Calculated properties

r2SCAN predicts that orthorhombic Cu₂CdSnTe₂S₂ in Fmm2 has a phonon mean free path at 50% cumulative lattice thermal conductivity at 300 K (BTE, r2SCAN) of 99.6 nm and a Γ_4ph/Γ_total of heat-carrying phonons (r2SCAN, 300 K) of 17.5 %. HSE06 predicts that KGaSb4 in Pnma has a computed minimum direct energy gap of 0.82 eV, a density of 4.93 g cm⁻³ and a decomposition energy ΔE_d (compound minus competing phases) of -39 meV atom⁻¹.